Simulation summary

Task: estimate the HSEsol result for monoclinic Ni8PtCo2 (C2/m).
Answer: near-Fermi-level density of states (DOS, window half-width ≈ 0.4 eV) 0.345 states/eV per atom, spin polarisation near the Fermi level -38.56 % and maximum site-projected spin moment 2.055 μ_B

Task: estimate the HSE06 result for CaMg8Y3 (P3m1).
Answer: near-Fermi-level density of states (DOS, window half-width ≈ 0.4 eV) 0.726 states/eV per atom

Task: estimate the GAM result for a neutral Zn-on-Ta antisite in TaCu2Zn3 (P4/mmm) (24-atom cell).
Answer: near-Fermi-level density of states (DOS, window half-width ≈ 0.4 eV) 0.380 states/eV per atom

Q: What does GGA-PBEsol give for substitutional Ge on the Al site in orthorhombic AlGaPtSc (Cmc2_1) (substitution level 1/8)?
A: The near-Fermi-level density of states (DOS, window half-width ≈ 0.4 eV) is 0.361 states/eV per atom.

Task: estimate the HSE06 result for trigonal In3AuCa3Ge2 (P31m).
Answer: near-Fermi-level density of states (DOS, window half-width ≈ 0.4 eV) 0.168 states/eV per atom

Task: estimate the GGA-PBEsol result for substitutional Ru on the Co site in hexagonal CoLa (P6_3/mmc) (substitution level 1/16).
Answer: near-Fermi-level density of states (DOS, window half-width ≈ 0.4 eV) 0.808 states/eV per atom, spin polarisation near the Fermi level -2.43 %, net magnetic moment of the simulation cell (spin only) 7.626 μ_B and maximum site-projected spin moment 0.768 μ_B

Q: What does r²SCAN+SOC give for Nb5W (Cmmm)?
A: The near-Fermi-level density of states (DOS, window half-width ≈ 0.4 eV) is 1.171 states/eV per atom.

Q: What does r²SCAN give for tetragonal Pd5LaCaAs2 (P4/mmm)?
A: The near-Fermi-level density of states (DOS, window half-width ≈ 0.4 eV) is 0.302 states/eV per atom.

Q: What does HSE06 give for a neutral Sc-on-Ga antisite defect (next to 5 Ga, 5 Ni and 2 Sc) in monoclinic Ga7Ni5Sc (C2) (26-atom simulation cell)?
A: The near-Fermi-level density of states (DOS, window half-width ≈ 0.4 eV) is 0.344 states/eV per atom.

Task: estimate the HSEsol result for substitutional Cd on the Zn site in rhombohedral Ga2ZnAuSc4 (R-3m) (substitution level 1/4).
Answer: near-Fermi-level density of states (DOS, window half-width ≈ 0.4 eV) 0.446 states/eV per atom

Task: estimate the r²SCAN result for a neutral Mo vacancy (next to 5 Mo and 3 V) in VMo6 (R-3m) (28-atom cell).
Answer: near-Fermi-level density of states (DOS, window half-width ≈ 0.4 eV) 0.640 states/eV per atom

Q: What does r²SCAN+SOC give for the neutral N vacancy in orthorhombic InTi3N (Cmmm) (30-atom simulation cell)?
A: The near-Fermi-level density of states (DOS, window half-width ≈ 0.4 eV) is 0.724 states/eV per atom.

Task: estimate the HSE06 result for substitutional Sn on the Al site in monoclinic AlTi4 (C2/c) (substitution level 1/6) (remark: doubtful: the average over energy may be far from the value at the Fermi level itself, and can even change the other way).
Answer: near-Fermi-level density of states (DOS, window half-width ≈ 0.4 eV) 0.762 states/eV per atom

Q: What does SG4 give for monoclinic MoZr5Hf2C4N4 (Cm) (dopants far apart)?
A: The near-Fermi-level density of states (DOS, window half-width ≈ 0.4 eV) is 0.285 states/eV per atom.

Q: What does OFR2 give for substitutional Sb on the Co site in fluorite-type cobalt disilicide (Fm-3m) (substitution level 1/8)?
A: The near-Fermi-level density of states (DOS, window half-width ≈ 0.4 eV) is 0.231 states/eV per atom.

Q: What does HSE06 give for substitutional Ge on the Si site in rhombohedral Pd6Ca2Si (R-3m) (substitution level 1/4)?
A: The near-Fermi-level density of states (DOS, window half-width ≈ 0.4 eV) is 0.199 states/eV per atom.

Task: estimate the HSE06 result for As substituting for Ge (8-fold site) in Y4Ni2SnGe4 (P-1) (1 in 12).
Answer: near-Fermi-level density of states (DOS, window half-width ≈ 0.4 eV) 0.318 states/eV per atom

Q: What does GGA-PBEsol give for Cr substituting for Fe in FeCo2Ga (Fm-3m) (12.5% Cr)?
A: The near-Fermi-level density of states (DOS, window half-width ≈ 0.4 eV) is 0.531 states/eV per atom, the spin polarisation near the Fermi level is 14.00 %, the net magnetic moment of the simulation cell (spin only) is 38.09 μ_B and the maximum site-projected spin moment is 2.772 μ_B.

Task: estimate the GGA-PBEsol result for the neutral Ba vacancy (next to 9 Ba, 1 In and 3 Mg) in orthorhombic InMg2Ba6 (Fmmm) (27-atom simulation cell).
Answer: near-Fermi-level density of states (DOS, window half-width ≈ 0.4 eV) 1.116 states/eV per atom

Q: What does WC give for monoclinic Ta4Se3S3 (Pm)?
A: The near-Fermi-level density of states (DOS, window half-width ≈ 0.4 eV) is 0.418 states/eV per atom.

Task: estimate the HSE06 result for substitutional Zr on the Sc site in tetragonal Ga2CuSc (P4/mmm) (substitution level 1/8).
Answer: near-Fermi-level density of states (DOS, window half-width ≈ 0.4 eV) 0.389 states/eV per atom

Q: What does TASK give for a neutral Al-on-Ga antisite (4-fold site) in Ca2InGa3Al4 (P-4m2) (40-atom cell)?
A: The near-Fermi-level density of states (DOS, window half-width ≈ 0.4 eV) is 0.195 states/eV per atom.

Task: estimate the HSE06+D3(BJ) result for a neutral Pt-on-S antisite defect (site 3 of 6) in trigonal Pt3Nb2S6Se4 (P3m1) (45-atom simulation cell).
Answer: near-Fermi-level density of states (DOS, window half-width ≈ 0.4 eV) 0.258 states/eV per atom

Task: estimate the r²SCAN result for Y4CBiSb (Cmcm).
Answer: near-Fermi-level density of states (DOS, window half-width ≈ 0.4 eV) 0.684 states/eV per atom and excess enthalpy over a mechanical mixture of I4/mmm Y4CSb2 and I4/mmm Y4CBi2 2.077 meV atom⁻¹